DFT results

1. polar orthorhombic (Pca21) ZrO2 with Sr on 3.12% of the cation sites and compensating vacancies on 1.56% of the O sites, (111) film at +1% biaxial strain, one quasi-random Zr31SrO63 cell, uniform polarization reversal with oxygen crossing the cation planes, through Pbcm: r2SCAN (remark: the same calculation in r2SCAN+rVV10 missed its lab check; real films switch at far lower fields) intrinsic coercive field from the path's steepest slope (forward) 16.2 MV/cm, intrinsic coercive field from the path's steepest slope (backward) 15.0 MV/cm
2. Mg-doped polar orthorhombic Hf<sub>0.5</sub>Zr<sub>0.5</sub>O<sub>2</sub> (Pca2₁) with Mg on 3.12% of cation sites and charge-compensating vacancies on 1.56% of O sites, (001) film, -2% biaxial strain, Zr<sub>16</sub>Hf<sub>15</sub>MgO<sub>63</sub> SQS cell, homogeneous polarization switching with polar and spacer layers interchanged: PBEsol (remark: the same calculation in r2SCAN+rVV10 missed its lab check; real films switch at far lower fields) intrinsic coercive field from the path's steepest slope (forward) 11.1 MV/cm, intrinsic coercive field from the path's steepest slope (backward) 9.6 MV/cm
3. wurtzite AlN with Yb on 4.17% of the cation sites, stress-free, one quasi-random Al46Yb2N48 cell, uniform polarization reversal through the layered hexagonal structure: r2SCAN+rVV10 (remark: this method missed its lab check; real films switch at far lower fields) intrinsic coercive field from the path's steepest slope (forward) 30.0 MV/cm, intrinsic coercive field from the path's steepest slope (backward) 30.0 MV/cm
4. Hf<sub>0.5</sub>Zr<sub>0.5</sub>O<sub>2</sub> (Pca2₁), fully relaxed, one Hf<sub>16</sub>Zr<sub>16</sub>O<sub>64</sub> SQS, uniform shift-across (SA) switching path through Pbcm, O passing through the cation planes: PBEsol (remark: the same calculation in r2SCAN+rVV10 missed its lab check; real films switch at far lower fields) intrinsic coercive field from the path's steepest slope (forward) 16.1 MV/cm, intrinsic coercive field from the path's steepest slope (backward) 16.1 MV/cm
5. Pca2_1 HfO<sub>2</sub>:(Y,Sc) with 3.12% Y and 3.12% Sc on the cation sublattice and 1.56% charge-compensating V_O on the O sublattice, σ = 0, one Hf<sub>30</sub>YScO<sub>63</sub> SQS supercell, coherent polarization reversal with polar/spacer layer exchange: r2SCAN+rVV10 (remark: this method missed its lab check; another path to the same state is lower; real films switch at far lower fields) intrinsic coercive field from the path's steepest slope (forward) 18.2 MV/cm, intrinsic coercive field from the path's steepest slope (backward) 15.3 MV/cm
6. polar o-ZrO<sub>2</sub> with 6.25% of the cations replaced by Ti, (111) film, 0% biaxial strain, Zr<sub>30</sub>Ti<sub>2</sub>O<sub>64</sub> SQS cell, homogeneous polarization switching via the tetragonal phase: PBEsol (remark: the same calculation in r2SCAN+rVV10 missed its lab check; real films switch at far lower fields) intrinsic coercive field from the path's steepest slope (forward) 9.2 MV/cm, intrinsic coercive field from the path's steepest slope (backward) 9.5 MV/cm
7. polar o-ZrO<sub>2</sub> with 6.25% of the cations replaced by Ce, (001) film, +1% biaxial strain, Zr<sub>30</sub>Ce<sub>2</sub>O<sub>64</sub> SQS cell, homogeneous polarization switching with polar and spacer layers interchanged: r2SCAN+rVV10 (remark: this method missed its lab check; real films switch at far lower fields) intrinsic coercive field from the path's steepest slope (forward) 8.4 MV/cm, intrinsic coercive field from the path's steepest slope (backward) 8.3 MV/cm
8. polar orthorhombic (Pca21) Hf0.5Zr0.5O2 with Sm on 6.25% of the cation sites and compensating vacancies on 1.56% of the O sites, stress-free, one quasi-random Hf15Zr15Sm2O63 cell, uniform polarization reversal with the polar and spacer layers swapping roles: r2SCAN+rVV10 (remark: this method missed its lab check; real films switch at far lower fields) intrinsic coercive field from the path's steepest slope (forward) 10.7 MV/cm, intrinsic coercive field from the path's steepest slope (backward) 7.4 MV/cm
9. wurtzite Al0.67Sc0.33N with Ga on 16.7% of the cation sites, stress-free, one quasi-random Al24Sc16Ga8N48 cell, uniform polarization reversal through the layered hexagonal structure: PBEsol (remark: the same calculation in r2SCAN+rVV10 missed its lab check; real films switch at far lower fields) intrinsic coercive field from the path's steepest slope (forward) 11.9 MV/cm, intrinsic coercive field from the path's steepest slope (backward) 12.1 MV/cm
10. polar o-Hf<sub>0.5</sub>Zr<sub>0.5</sub>O<sub>2</sub> with 6.25% of the cations replaced by Ti, (001)-oriented film at +1% epitaxial strain, biaxial, one Hf<sub>15</sub>Zr<sub>15</sub>Ti<sub>2</sub>O<sub>64</sub> special quasirandom structure, uniform switching through the Pbcm phase, oxygen ions passing through the cation planes: PBEsol (remark: the same calculation in r2SCAN+rVV10 missed its lab check; real films switch at far lower fields) intrinsic coercive field from the path's steepest slope (forward) 15.1 MV/cm, intrinsic coercive field from the path's steepest slope (backward) 15.2 MV/cm
11. polar orthorhombic (Pca21) ZrO2 with Si on 3.12% of the cation sites and uncompensated vacancies on 3.12% of the O sites, stress-free, one quasi-random Zr31SiO62 cell, uniform polarization reversal with oxygen crossing the cation planes, through Pbcm: r2SCAN (remark: the same calculation in r2SCAN+rVV10 missed its lab check; real films switch at far lower fields) intrinsic coercive field from the path's steepest slope (forward) 15.5 MV/cm, intrinsic coercive field from the path's steepest slope (backward) 13.7 MV/cm
12. polar o-ZrO<sub>2</sub> with 6.25% of the cations replaced by Ge, (001) film, -3% biaxial strain, Zr<sub>30</sub>Ge<sub>2</sub>O<sub>64</sub> SQS cell, homogeneous polarization switching via the tetragonal phase: r2SCAN (remark: the same calculation in r2SCAN+rVV10 missed its lab check; real films switch at far lower fields) intrinsic coercive field from the path's steepest slope (forward) 8.8 MV/cm, intrinsic coercive field from the path's steepest slope (backward) 9.0 MV/cm
13. polar orthorhombic Hf<sub>0.5</sub>Zr<sub>0.5</sub>O<sub>2</sub> (space group Pca2_1) with 3.12% of the cations replaced by Ta and 1.56% of the anions replaced by N, fully relaxed, one Zr<sub>16</sub>Hf<sub>15</sub>TaO<sub>63</sub>N SQS, uniform shift-across (SA) switching path through Pbcm, O passing through the cation planes: LDA (remark: the same calculation in r2SCAN+rVV10 missed its lab check; real films switch at far lower fields) intrinsic coercive field from the path's steepest slope (forward) 18.9 MV/cm, intrinsic coercive field from the path's steepest slope (backward) 18.3 MV/cm
14. ZrO<sub>2</sub> (Pca2₁), film orientation (111), biaxial strain +2%, switching mode uniform, path via tetragonal: r2SCAN (remark: the same calculation in r2SCAN+rVV10 missed its lab check; real films switch at far lower fields) intrinsic coercive field from the path's steepest slope (forward) 7.9 MV/cm, intrinsic coercive field from the path's steepest slope (backward) 7.4 MV/cm
15. w-AlN:Sc with Sc at 8.33% of cation sites, film orientation (0001), biaxial strain +2%, one Al<sub>44</sub>Sc<sub>4</sub>N<sub>48</sub> SQS, switching path: uniform, via layered hexagonal: r2SCAN (remark: the same calculation in r2SCAN+rVV10 missed its lab check; real films switch at far lower fields) intrinsic coercive field from the path's steepest slope (forward) 25.9 MV/cm, intrinsic coercive field from the path's steepest slope (backward) 25.9 MV/cm
16. polar orthorhombic ZrO<sub>2</sub> (space group Pca2_1) with 12.5% of the cations replaced by Gd and 12.5% by Nb, σ = 0, Zr<sub>24</sub>Gd<sub>4</sub>Nb<sub>4</sub>O<sub>64</sub> SQS (one configuration), homogeneous P reversal through P4_2/nmc: r2SCAN+rVV10 (remark: this method missed its lab check; real films switch at far lower fields) intrinsic coercive field from the path's steepest slope (forward) 5.7 MV/cm, intrinsic coercive field from the path's steepest slope (backward) 6.8 MV/cm
17. polar orthorhombic ZrO<sub>2</sub> (space group Pca2_1) with 6.25% of the cations replaced by In and 6.25% by Nb, σ = 0, one Zr<sub>28</sub>In<sub>2</sub>Nb<sub>2</sub>O<sub>64</sub> SQS supercell, coherent polarization reversal with polar/spacer layer exchange: PBEsol (remark: the same calculation in r2SCAN+rVV10 missed its lab check; another path to the same state is lower; real films switch at far lower fields) intrinsic coercive field from the path's steepest slope (forward) 13.5 MV/cm, intrinsic coercive field from the path's steepest slope (backward) 12.9 MV/cm
18. w-AlN:Ga with Ga at 66.7% of cation sites, unstressed, one Ga<sub>32</sub>Al<sub>16</sub>N<sub>48</sub> SQS, uniform polarity inversion across the flat-layer hexagonal state: r2SCAN+rVV10 (remark: this method missed its lab check; real films switch at far lower fields) intrinsic coercive field from the path's steepest slope (forward) 43.3 MV/cm, intrinsic coercive field from the path's steepest slope (backward) 43.2 MV/cm
19. polar orthorhombic (Pca2_1) ZrO<sub>2</sub>, Ca on 3.12% of cation sites, compensating O vacancies on 1.56% of O sites, uncompensated O vacancies on 1.56% of O sites, σ = 0, Zr<sub>31</sub>CaO<sub>62</sub> SQS (one configuration), homogeneous P reversal through P4_2/nmc: LDA (remark: the same calculation in r2SCAN+rVV10 missed its lab check; real films switch at far lower fields) intrinsic coercive field from the path's steepest slope (forward) 9.1 MV/cm, intrinsic coercive field from the path's steepest slope (backward) 7.6 MV/cm
20. wurtzite Al0.67Sc0.33N with Ge on 6.25% of the cation sites and compensating vacancies on 2.08% of the cation sites, stress-free, one quasi-random Al28Sc16Ge3N48 cell, uniform polarization reversal through the layered hexagonal structure: r2SCAN (remark: the same calculation in r2SCAN+rVV10 missed its lab check; real films switch at far lower fields) intrinsic coercive field from the path's steepest slope (forward) 15.8 MV/cm, intrinsic coercive field from the path's steepest slope (backward) 16.7 MV/cm
21. wurtzite AlN with substitutional Ca (4.17% of cations) and substitutional O (4.17% of anions), unstressed, one Al<sub>46</sub>Ca<sub>2</sub>N<sub>46</sub>O<sub>2</sub> SQS, uniform polarity inversion across the flat-layer hexagonal state: PBEsol (remark: the same calculation in r2SCAN+rVV10 missed its lab check; real films switch at far lower fields) intrinsic coercive field from the path's steepest slope (forward) 24.8 MV/cm, intrinsic coercive field from the path's steepest slope (backward) 25.1 MV/cm
22. w-Al<sub>0.75</sub>Sc<sub>0.25</sub>N:La with La at 8.33% of cation sites, film orientation (0001), biaxial strain -2%, one Al<sub>32</sub>Sc<sub>12</sub>La<sub>4</sub>N<sub>48</sub> SQS, switching path: uniform, via layered hexagonal: r2SCAN (remark: the same calculation in r2SCAN+rVV10 missed its lab check; real films switch at far lower fields) intrinsic coercive field from the path's steepest slope (forward) 41.5 MV/cm, intrinsic coercive field from the path's steepest slope (backward) 41.3 MV/cm
23. polar orthorhombic (Pca21) HfO<sub>2</sub> with 12.5% Ce on the cation sites, the dopants filling adjacent cation planes in turn, normal to the a axis, zero stress, Hf<sub>28</sub>Ce<sub>4</sub>O<sub>64</sub> supercell, homogeneous switching with the polar and spacer layers exchanging roles: LDA (remark: the same calculation in r2SCAN+rVV10 missed its lab check; another path to the same state is lower; real films switch at far lower fields) intrinsic coercive field from the path's steepest slope (forward) 19.8 MV/cm, intrinsic coercive field from the path's steepest slope (backward) 19.8 MV/cm
24. Sc-doped polar orthorhombic HfO<sub>2</sub> (Pca2₁) with Sc on 6.25% of cation sites and charge-compensating vacancies on 1.56% of O sites, fully relaxed, one Hf<sub>30</sub>Sc<sub>2</sub>O<sub>63</sub> SQS, uniform shift-across (SA) switching path through Pbcm, O passing through the cation planes: LDA (remark: the same calculation in r2SCAN+rVV10 missed its lab check; real films switch at far lower fields) intrinsic coercive field from the path's steepest slope (forward) 19.6 MV/cm, intrinsic coercive field from the path's steepest slope (backward) 19.4 MV/cm
25. polar orthorhombic (Pca21) ZrO2 with Gd on 6.25% of the cation sites and compensating vacancies on 1.56% of the O sites, (111) film at -2% biaxial strain, one quasi-random Zr30Gd2O63 cell, uniform polarization reversal through the tetragonal structure: PBEsol (remark: the same calculation in r2SCAN+rVV10 missed its lab check; the polar phase is strongly distorted; real films switch at far lower fields) intrinsic coercive field from the path's steepest slope (forward) 8.4 MV/cm, intrinsic coercive field from the path's steepest slope (backward) 5.1 MV/cm
26. w-GaN:Gd with Gd at 8.33% of cation sites, film orientation (0001), biaxial strain +1%, one Ga<sub>44</sub>Gd<sub>4</sub>N<sub>48</sub> SQS, switching path: uniform, via layered hexagonal: LDA (remark: the same calculation in r2SCAN+rVV10 missed its lab check; real films switch at far lower fields) intrinsic coercive field from the path's steepest slope (forward) 38.5 MV/cm, intrinsic coercive field from the path's steepest slope (backward) 38.5 MV/cm